Computed values

With r²SCAN molecular dynamics, we obtain for one impact of a neutral 25 eV Ar atom on Si(100)-(2×1), with one H on each dimer atom, after adding 2.5 HCl per nm² (incident along the normal, on a line that passes 0.89 Å from H 0.8 Å below the top and 0.40 Å from Si 2.1 Å below the top, slab at 0 K) (remark: one trajectory, not a mean) an energy of the most energetic Cl recoil in the target of 0.41 eV.